First-principles data

α-cristobalite SiO₂(101) with single silanols (one OH per surface Si) at 4.9 per nm², reaction O-Zr(MeCp)2(OMe)* + O3 → O-Zr(MeCp)(OMe)(MeCpO3)* (oxidant's insertion; following O-H* + Zr(MeCp)2Me(OMe) → O-Zr(MeCp)2(OMe)* + CH4; the grafted Zr is bonded to one O of the surface), surface cell area 1.63 nm² / HSE06-D3(BJ)//r2SCAN+rVV10 (remark: not checked against measurements; one determinant describes ozone poorly) / E_a (relative to the adsorbed state): 0.08 eV / apparent activation energy (TS relative to the separated reactants): -0.16 eV / ΔE‡_rev: 0.89 eV / overall barrier height, largest energy difference between any state and a later, higher one: 0.08 eV
Ge(001)-(2×1), bare except at the reaction site, reaction F* + H* → HF(g) (recombinative desorption) at neighbouring atoms of two dimers in one row (Ge-F and Ge-H), surface cell area 2.56 nm² / r2SCAN+rVV10 (remark: this method missed its lab check on barriers) / activation energy: 1.67 eV / reverse activation barrier measured from the adsorbed final state: 0.40 eV